First-principles data

r2SCAN on HSE06 geometries predicts that the N-vacancy pair (NO–VO) in zincite (ZnO) (charge +2, spin 1/2, about Cs symmetry, nucleus: O with 4 Zn at 1.89 to 2.01 Å, 3.24 Å from the atom with the most spin, mean of 2 alike) (remark: in a test radical the isotropic part was over 25% off the all-electron value) has an isotropic ¹⁷O HFCC of -1.36 MHz and an A_dip(¹⁷O) (A∥ = A_iso + 2A_dip) of -3.17 MHz. DD-PBE0 on HSE06 geometries predicts that the Al-O pair (Al_Ga–O_i) in β-Ga2O3 (charge -1, spin 1/2, on the Ga site with 6 O at a mean 2.00 Å, about C1 symmetry, nucleus: O with 2 Ga at 1.99 to 2.00 Å and 2 O at 2.12 to 2.13 Å, part of the defect and with the most spin) (remark: this charge is never the stable one) has an isotropic ¹⁷O HFCC of -43.5 MHz, an A_dip(¹⁷O) (A∥ = A_iso + 2A_dip) of -117 MHz, a ¹⁷O quadrupolar coupling constant C_Q of -10.1 MHz and a spin-up minus spin-down electron count in the atom's Voronoi cell of 0.701 electrons. DD-PBE0 on HSE06 geometries gives an oxygen divacancy (VO–VO) in MgO (Fm-3m) (charge +1, spin 1/2, about D2h symmetry, nucleus: O with 6 Mg at 2.09 to 2.13 Å, 2.09 Å from the atom with the most spin, mean of 8 alike) an isotropic ¹⁷O HFCC of -9.62 MHz, an A_dip(¹⁷O) (A∥ = A_iso + 2A_dip) of -2.24 MHz, a ¹⁷O quadrupolar coupling constant C_Q of -0.46 MHz and a spin-up minus spin-down electron count in the atom's Voronoi cell of 0.014 electrons. HSE06 hybrid DFT predicts that the Mg-N pair (MgSi–NO) in α-quartz SiO2 (charge -1, spin 1, about C1 symmetry, nucleus: O with 1 Si at 1.56 Å and 1 Mg at 1.86 Å, 2.91 Å from the atom with the most spin) has an isotropic ¹⁷O HFCC of -3.61 MHz, an A_dip(¹⁷O) (A∥ = A_iso + 2A_dip) of -1.67 MHz, a ¹⁷O quadrupolar coupling constant C_Q of -2.49 MHz, a quadrupole asymmetry parameter of 0.21, a spin-up minus spin-down electron count in the atom's Voronoi cell of 0.017 electrons and a PAW-sphere s spin population of the atom of 0.001 electrons. HSE06 hybrid DFT predicts that interstitial C (C_i) in monoclinic ZrO2 (P21/c) (charge +3, spin 1/2, about C1 symmetry, nucleus: O with 1 C at 1.35 Å and 3 Zr at 2.21 to 2.35 Å, 1.35 Å from the atom with the most spin) (remark: this charge is never the stable one) has an isotropic ¹⁷O HFCC of -35.5 MHz, an A_dip(¹⁷O) (A∥ = A_iso + 2A_dip) of -18.2 MHz, a ¹⁷O quadrupolar coupling constant C_Q of -7.59 MHz, a quadrupole asymmetry parameter of 0.30, a spin-up minus spin-down electron count in the atom's Voronoi cell of 0.099 electrons and a PAW-sphere s spin population of the atom of 0.004 electrons. DD-PBE0 on HSE06 geometries predicts that the N-N pair (N_i–N_i) in m-HfO2 (charge -1, spin 1/2, about Ci symmetry, nucleus: O with 4 Hf at 2.13 to 2.35 Å, 2.57 Å from the atom with the most spin, mean of 2 alike) has an isotropic ¹⁷O HFCC of -0.61 MHz, an A_dip(¹⁷O) (A∥ = A_iso + 2A_dip) of -0.49 MHz, a ¹⁷O quadrupolar coupling constant C_Q of 0.57 MHz and a spin-up minus spin-down electron count in the atom's Voronoi cell of 0.002 electrons. HSE06 hybrid DFT gives a Fe dopant on a Ti site (FeTi) in rutile (TiO2) (charge +2, spin 2, about Cs symmetry, nucleus: O with 3 Ti at 1.94 to 1.98 Å, 4.14 Å from the atom with the most spin, mean of 2 alike) an isotropic ¹⁷O HFCC of -0.94 MHz, an A_dip(¹⁷O) (A∥ = A_iso + 2A_dip) of -0.91 MHz, a ¹⁷O quadrupolar coupling constant C_Q of 1.71 MHz, a quadrupole asymmetry parameter of 0.89, a spin-up minus spin-down electron count in the atom's Voronoi cell of 0.017 electrons and a PAW-sphere s spin population of the atom of 0.001 electrons. HSE06 hybrid DFT predicts that the C-vacancy pair (CAl–VAl) in α-Al2O3 (R-3c) (charge 0, spin 1, about C1 symmetry, nucleus: O with 3 Al at 1.87 to 1.94 Å, 5.09 Å from the atom with the most spin) (remark: the ground state is unsure) has an isotropic ¹⁷O HFCC of -25.6 MHz, an A_dip(¹⁷O) (A∥ = A_iso + 2A_dip) of -60.9 MHz, a ¹⁷O quadrupolar coupling constant C_Q of -13.1 MHz, a quadrupole asymmetry parameter of 0.19, a spin-up minus spin-down electron count in the atom's Voronoi cell of 0.784 electrons and a PAW-sphere s spin population of the atom of 0.012 electrons. r2SCAN on HSE06 geometries predicts that Cu on Ti's site in tetragonal SrTiO3 (I4/mcm) (charge -2, spin 1/2, about C1 symmetry, nucleus: O with 1 Ti at 1.81 Å, 1 Cu at 2.10 Å and 4 Sr at 2.59 to 2.87 Å, 2.1 Å from the atom with the most spin, mean of 2 alike) (remark: some of the distortion may be the host's own; in a test radical the isotropic part was over 25% off the all-electron value) has an isotropic ¹⁷O HFCC of -8.67 MHz and an A_dip(¹⁷O) (A∥ = A_iso + 2A_dip) of -3.41 MHz. r2SCAN on HSE06 geometries predicts that O on C's site next to a vacancy of C in 3C-SiC (F-43m) (3C polytype, charge +1, spin 1/2, about Cs symmetry, nucleus: O with 3 Si at 1.84 to 1.85 Å, part of the defect, 3.72 Å from the atom with the most spin) (remark: in a test radical the isotropic part was over 25% off the all-electron value) has an isotropic ¹⁷O HFCC of 4.85 MHz and an A_dip(¹⁷O) (A∥ = A_iso + 2A_dip) of 0.27 MHz. DD-PBE0 on HSE06 geometries predicts that the vacancy-H pair (V_O–H_i) in hafnon (HfSiO4) (charge -2, spin 1/2, about C1 symmetry, nucleus: O with 1 Si at 1.62 Å and 2 Hf at 2.09 to 2.27 Å, 2.27 Å from the atom with the most spin) has an isotropic ¹⁷O HFCC of -6.53 MHz, an A_dip(¹⁷O) (A∥ = A_iso + 2A_dip) of -3.87 MHz, a ¹⁷O quadrupolar coupling constant C_Q of -3.26 MHz and a spin-up minus spin-down electron count in the atom's Voronoi cell of 0.038 electrons. HSE06 hybrid DFT gives a Zn monovacancy (VZn) in InGaZnO4 (P2/m) (Ga and Zn ordered in rows, charge +1, spin 1/2, about C1 symmetry, nucleus: O with 2 Ga at 1.82 to 1.99 Å and 1 Zn at 1.92 Å, 2.93 Å from the atom with the most spin) (remark: the state is in doubt) an isotropic ¹⁷O HFCC of -3.01 MHz, an A_dip(¹⁷O) (A∥ = A_iso + 2A_dip) of -2.35 MHz, a ¹⁷O quadrupolar coupling constant C_Q of 3.79 MHz, a quadrupole asymmetry parameter of 0.78, a spin-up minus spin-down electron count in the atom's Voronoi cell of 0.012 electrons and a PAW-sphere p spin population of the atom of 0.011 electrons. r2SCAN on HSE06 geometries predicts that a hafnium–oxygen divacancy (VHf–VO) in HfZrO4 (Pc) (polar orthorhombic phase, Hf and Zr in alternate (001) planes, charge -3, spin 1/2, on the O site with 2 Hf and 1 Zr at a mean 2.11 Å, about C1 symmetry, nucleus: O with 1 Hf at 1.94 Å and 1 Zr at 1.99 Å, 3.07 Å from the atom with the most spin) (remark: in a test radical the isotropic part was over 25% off the all-electron value) has an isotropic ¹⁷O HFCC of -10.8 MHz and an A_dip(¹⁷O) (A∥ = A_iso + 2A_dip) of -1.60 MHz. PBEsol on HSE06 geometries gives a Sb dopant on a Si site (SbSi) in Si2N2O (Cmc21) (charge 0, spin 1/2, about C1 symmetry, nucleus: O with 1 Si at 1.64 Å and 1 Sb at 1.98 Å, 1.98 Å from the atom with the most spin) an isotropic ¹⁷O HFCC of -99.8 MHz, an A_dip(¹⁷O) (A∥ = A_iso + 2A_dip) of -35.2 MHz, a ¹⁷O quadrupolar coupling constant C_Q of 4.09 MHz and a spin-up minus spin-down electron count in the atom's Voronoi cell of 0.216 electrons.